In<sub>2</sub>VZr<sub>3</sub>C<sub>2</sub> in P3m1, no. 156, (11-20) face, film thickness 4.9 Å | r²SCAN+D3(BJ)-ATM (remark: doubtful: it includes the strain energy of another functional's geometry) | surface energy γ 2.12 J/m2
cobalt arsenide sulfide (CoAsS) in Pmn2<sub>1</sub>, no. 31, (010) face, film thickness 9.1 Å | DFT-HSE06 (remark: doubtful: it includes the strain energy of another functional's geometry) | surface energy γ 2.05 J/m2